Computed values

Within PBEsol, In2TiF6 [C2/m] (+3% shear strain between [001] and [010]) is found to have an εs of 27.9. Within SOGGA, tetragonal BSi₂As [I-42d] (biaxially strained by +1% in the (100) plane) is found to have an average volume per atom of 16.2 Å^3/atom.